Computed values

According to r2SCAN with a full core hole, an O atom (neighbours Ga at 1.91 Å (which has 4 O), Zn at 1.95 Å (4 O), In at 2.17 Å (5 O)) in low-density amorphous InGaZnO₄ (5.24 g/cm³) (undefected host, quenched structure no. 1, broadening width 1 eV, energies corrected to reproduce the experimental peak in ZnO) (remark: not checked against measurements; a learned potential made the glass) has a peak cross-section of the O K-edge absorption (1st of 3 peaks) of 1.13 Mb, a peak cross-section of the O K-edge absorption (2nd of 3 peaks) of 0.68 Mb and a peak cross-section of the O K-edge absorption (3rd of 3 peaks) of 0.57 Mb.